{"formula": "amorphous InGaZnO₄", "case": "O atom (of a hydroxyl; neighbours Ga at 1.87 Å (which has 4 O), Zn at 2.09 Å (4 O), Zn at 2.09 Å (4 O); H at 1.000 Å; 1.0 Å from the defect) at interstitial H (charge +1; as a hydroxyl; nearest metals Ga at 2.5 Å, Zn at 2.5 Å, Zn at 2.5 Å, Zn at 2.6 Å and Ga at 3.0 Å), 1 eV broadening, energy scale calibrated to ZnO's measured peak", "xc": "r2SCAN with a full core hole", "remark": "not checked against measurements; a learned potential made the glass", "O K-edge XANES peak cross-section (only peak) [Mb]": 1.78}